Calculated properties

Task: estimate the harmonic transition-state theory on rev-vdW-DF2 result for the reaction Ir(EtCp)(chd)* → Ir(EtCp)* + chd* on Ir(111) precovered with 7.4 O per nm² (1.61 nm² cell, chd: 1,3-cyclohexadiene) (remark: this method missed its lab check on clean surfaces' barriers; any barrier to entering the layer is left out; DFT didn't follow the whole path; may be too fast, as any rise to the separated fragments isn't counted).
Answer: common logarithm of the reaction probability per surface collision from the gas phase at 300 °C, layer blocking not included -6.1

Task: estimate the HSE06-D3//r²SCAN+rVV10 result for B2H6 adsorbed on GaN(0001), with OH on three in four of the top Ga atoms and H2O on the rest (coverage 0.95 per nm², reacted: split into B2OH6 (with OH from the surface, unbound) and H (on Ga), 1 B-H bond opened) (remark: not checked against measurements; the slab has an unscreened polarization field; the surface is metastable, as it has a lower form; other products may be lower).
Answer: reactive adsorption energy from the gas (negative if exothermic) -0.89 eV

Q: What does BEEF-vdW on rev-vdW-DF2 geometries give for an ordered monolayer of the amine C8H19N (R-NH2 → RNH2*, R = octyl) on uncoated rutile-phase SnO₂(110) (remark: this kind of calculation missed its lab check; sensitive to the slab's thickness; at one density or more, not every molecule is bonded to the surface)?
A: The optimal packing density among 2.33, 3.11 and 4.66 (lowest energy per molecule) is 2.33 molecules/nm².

Q: What does harmonic transition-state theory on rev-vdW-DF2 give for cyclo[C(CHC)CH(O)CHCHCH](ads) + O(ads) → cyclo[C(CHC)CH(O)CHCCH](ads) + OH(ads) on Rh(100) (remark: this method missed its lab check on barriers)?
A: The lg(kf/s⁻¹) at 200 °C, site-normalised, unit coverages is -0.8, the lg(kf/s⁻¹) at 300 °C, site-normalised, unit coverages is 1.5, the lg(kf/s⁻¹) at 400 °C, site-normalised, unit coverages is 3.2 and the lg(k_rev/s⁻¹) at 300 °C, site-normalised, unit coverages is 5.4.

Task: estimate the rev-vdW-DF2 result for an ordered monolayer of the carboxylic acid C7HF5O2 (R-COOH → RCOO* + H*, R = pentafluorophenyl, H* on a surface anion) on unfunctionalized Cu₂O(111) (3.23 molecules per nm², 2 per cell) (remark: not checked against measurements; a non-stoichiometric surface may be more stable; includes a rearrangement of the surface).
Answer: SAM formation energy per molecule vs the unfunctionalized surface and gas-phase precursor (negative if exothermic) -2.01 eV and ΔE_rxn per unit area (vs uncoated surface + gas, negative if exothermic) -6.5 eV/nm²

Task: estimate the PBE0-D3(BJ)/SMD//B3LYP-D4 result for the cleavage of the Si–O bond of SiF₃-OH by H₃PO₄ in the presence of H₃O⁺ in water (3 further explicit waters, etchant at 1 mol/L, its parts already together, associative path) (remark: this method missed its lab check; the change with temperature is unreliable).
Answer: log10(k_Eyring/s⁻¹) per bond at 80 °C with 1 mol/L pre-associated etchant 2.8 and log10(k_Eyring/s⁻¹) per bond at 160 °C with 1 mol/L pre-associated etchant 2.7

Q: What does PBEsol ΔSCF on r²SCAN+rVV10 geometries give for a Cl atom (bonded to Mo, and to Zr of the surface; Cl-Mo 2.70 Å, Cl-surface Zr 2.56 Å) of intact adsorbed MoOCl4 on pristine monoclinic ZrO₂(-111) (coverage 0.75 per nm²) (remark: not checked against measurements; partly dissociated, with a bond stretched by over 18%)?
A: The Cl 2p3/2 core-level shift (CLS) from the line of Cl bound to Mo in gas-phase MoOCl₄ is -2.52 eV.

Task: estimate the LDA result for Y-doped polar orthorhombic HfO₂ (Pca2₁) with Y on 6.25% of cation sites and charge-compensating vacancies on 1.56% of O sites (clamped to the polar phase's (001) plane at -3% biaxial strain, in its own lowest orientation, one quasi-random Hf30Y2O63 cell) (remark: not checked against measurements).
Answer: relative energy (polar Pca2_1 film = 0) -63.2 meV per formula unit

Task: estimate the RPBE//rev-vdW-DF2 result for the reaction H2* → 2 H* on Si-terminated NiSi2(111) precovered with 13.0 Ni per nm² (1.15 nm² cell) (remark: not checked against measurements).
Answer: reaction energy with each species adsorbed separately 0.35 eV

Q: What does LAK on r²SCAN geometries give for an In atom (bonded to 6 O; 3.29 Å from the defect) at an O vacancy with one H 3.5 Å away (charge -1; as H on metal; the missing O was bonded to 1 Ga and 3 Zn; the metals nearest to the vacant site are Zn at 1.5 Å, Ga at 1.7 Å, Zn at 2.0 Å, In at 3.3 Å and Ga at 3.5 Å) in amorphous multicomponent oxide with In, Ga and Zn cations in a mole ratio of 3:2:1 (remark: such values missed their lab check, which had only other elements; a learned potential made the glass; metals trap two of the electrons, and in HSE06 such forms are almost never as stable as charge +1)?
A: The ¹¹⁵In quadrupolar coupling constant C_Q is 185 MHz.

Q: What does DD-RSH-CAM give for an interstitial gold atom in alpha-gallium(III) oxide (remark: a lower state may be missing; the guest may have taken a host atom's site; this method missed its lab check on levels)?
A: The zero-phonon line for electron capture in charge state +3 is 2.96 eV, the structural relaxation energy after a defect of charge +3 captures an electron is 1.41 eV, the ⟨ħω⟩ (e⁻ capture, initial q = +3) is 69 meV, the Huang–Rhys factor S (lower bound, electron capture, q = +3) is 20.4, the configuration-coordinate crossing-point barrier for electron capture by the +3 charge state is 0.43 eV and the luminescence band maximum for radiative capture of an electron by the defect with charge +3 is 1.55 eV.

Task: estimate the HSE06 ΔSCF on r²SCAN geometries result for Sc on Al's site next to interstitial H in wurtzite AlN (space group P63mc) (charge -1, atom: Al with 1 H at 1.78 Å and 4 N at 1.88 to 1.96 Å, 1.8 Å from the defect) (remark: such values missed their lab check, which had only other elements).
Answer: EB(Al 2p) − EB(Al 2p, perfect crystal) -0.74 eV

Task: estimate the r²SCAN on r²SCAN+rVV10 geometries result for one Ar atom in amorphous Na2Si2O5 (at one cell's bottleneck, in a ring of 3 Na, 3 Si and 6 O atoms, centred 1.04 Å from the nearest atom of the undisturbed glass, closest contact Ar to Na 2.58 Å) (remark: not checked against measurements; a learned potential made the glass; bonds of the glass change).
Answer: activation energy for permeation, from the gas phase to the top of the easiest path through the glass 2.01 eV and activation energy for diffusion, from the most stable site to the top of the easiest path through the glass 1.87 eV

Task: estimate the PBEsol on r²SCAN+rVV10 geometries result for a shorted capacitor of wurtzite AlN (0001) between Pt(111) electrodes (8 cation planes thick, fcc Pt strained to fit the film, abrupt single-domain model, with 1/3 N removed for each outermost cation at its top interface, polarized toward the top interface) (remark: not checked against measurements; an electrode reconstructed).
Answer: internal electric field along the film normal (positive along the polarization) -10.4 MV/cm

Task: estimate the r²SCAN result for an interstitial chlorine atom in iridium monosilicide (space group Pnma) (most stable site, Cl next to 1 Si and 3 Ir, host Si displaced off the lattice sites).
Answer: net Bader charge of chlorine -0.64 e and Bader atomic volume of chlorine 14.2 Å3

Q: What does RPBE//rev-vdW-DF2 give for N2 adsorbed on Mo(110) precovered with 1.1 PhMe per nm² (1.75 nm² cell) (remark: the same calculation in rev-vdW-DF2 missed its lab check on clean surfaces)?
A: The chemisorption or physisorption energy (negative if bound) is -0.85 eV.

Task: estimate the ωB97M-V//r²SCAN+rVV10 result for the ligand transfer F* + AlCl(CH3)2 → CH3* + AlFCl(CH3), which hands CH3 to a top La atom (originally bonded to 9 F; already with 2 CH3 in place of as many F) on (0001) surface of LaF₃ (1.33 nm² cell) (remark: r2SCAN+rVV10 missed its lab check on barriers; a higher saddle may lie on the way; the ligand ends on another atom).
Answer: Ea,overall (largest rise from any state to a later one, incl. desorption) 2.87 eV

Task: estimate the HSE06 result for a copper dopant on a silicon site in zinc blende SiGe (an ordered alloy, net spin 0 μB at charge -1 and 1 μB at charge -2) (remark: the spin is unsure; such values missed their lab check).
Answer: emission FWHM at 0 K for electron capture in charge state -1 0.08 eV and emission linewidth at 0 K for hole capture by the -2 charge state 0.08 eV

Task: estimate the r²SCAN+rVV10 on rev-vdW-DF2 geometries result for an ordered monolayer of the amine C12H27N (R-NH2 → RNH2*, R = dodecyl) on bare RuAl(110) (3.19 molecules per nm², 2 per cell) (remark: this kind of calculation missed its lab check; r2SCAN+rVV10's magnetism here may be an artefact; such changes were mostly too negative).
Answer: work function shift relative to the uncoated surface -2.38 eV

Task: estimate the one-shot HSE06 on r²SCAN+rVV10 orbitals and geometries result for a slab model of the orthorhombic Pca21 Hf₀.₅Zr₀.₅O₂ (100) surface (free-standing, 6 cation layers) (polar axis c, Hf and Zr in alternate planes, 1×2 cell, bare, doped with 2 Dy for Hf and 1 O vacancy per 51 Å² cell, dopants in the outermost cation layer at the face with the lower vacuum level before doping) (remark: not checked against measurements; the doped film is only metastable).
Answer: solution energy per dysprosium atom from bixbyite Dy₂O₃, releasing monoclinic HfO₂ 0.213 eV per Dy

Q: What does r²SCAN + one-dimensional multiphonon theory with HSE06 coupling give for a silver dopant on a titanium site in antiferrodistortive STO (net spin 1 μB at charge 0 and 2 μB at charge -1) (remark: one charge is never the lowest (negative U); depends on the cell's size; may include a distortion of the host itself; depends on where the coupling is taken; such values missed their lab check badly, and real capture can be far faster)?
A: The direct NMP electron capture cross section, 300 K, charge state 0 is 4.5e-18 cm².

Q: What does r²SCAN ΔSCF on r²SCAN+rVV10 geometries give for a surface O atom (bonded to 3 Hf, and to V of the adsorbate; 1.4 Å below the adsorbate-free surface's top heavy atom) beside the adsorbed product of the step O-H* + VO(OiPr)3 → O-VO(OiPr)2* + iPrOH on monoclinic HfO₂(-111) hydroxylated to 2.3 bridged and 2.3 terminal OH groups/nm² (coverage 0.76 per nm²) (remark: its lab check passed, but had no case like this; the product may have lower forms)?
A: The O 1s BE (vs. E_vac of the adsorbate-free surface, one-point calibration to experiment) is 534.90 eV, the oxygen 1s core-electron binding energy shift (ΔCEBE) from the same level in the substrate is -0.30 eV, the initial-state part of BE(O 1s) − BE(substrate O 1s) is -0.31 eV and the O 1s final-state shift vs. the substrate line is 0.01 eV.

Q: What does RPBE give for one boron atom captured by a single vacancy in nickel (space group Fm-3m) (ferromagnetic, vacancies in equilibrium, under 1 bar each of B2H6 and H2, if no compound forms) (remark: not checked against measurements; beyond the dilute limit, so only a formal value)?
A: The log10 of the equilibrium concentration of dissolved B in atoms per host atom at 400 °C is 1.6 and the log10 of the equilibrium concentration of dissolved B in atoms per host atom at 800 °C is 3.8.

Task: estimate the r²SCAN-D4//ωB97X-D3(BJ) result for the gas-phase dissociative ionization e⁻ + Te(tBu)Cl → TeCl + tBu⁺ + 2 e⁻ (remark: not checked against measurements).
Answer: Eth (thermochemical, 0 K) 8.60 eV